Simulation summary

DD-PBE0 on HSE06 geometries predicts that the antimony–carbon complex (Sb_Si–Cᵢ) in diamond cubic Si (charge +2, spin 1/2, about Cs symmetry, nucleus: Si with 1 C at 1.77 Å and 2 Si at 2.29 Å, 1.77 Å from the atom with the most spin) (remark: the isotropic part lacks core polarization) has a ²⁹Si a_iso of 22.9 MHz and a b(²⁹Si) (A∥ = a + 2b) of 0.16 MHz. DFT-HSE06 gives a vacancy of Si next to interstitial H in 4H-SiC [P63mc] (4H polytype, charge -2, spin 1/2, on the quasi-cubic site of Si, about C1 symmetry, nucleus: Si with 4 C at 1.83 to 1.90 Å, 1.83 Å from the atom with the most spin, the higher in isotropic coupling's size of 2 such) (remark: the isotropic part lacks core polarization) a ²⁹Si a_iso of 33.1 MHz and a b(²⁹Si) (A∥ = a + 2b) of 0.62 MHz.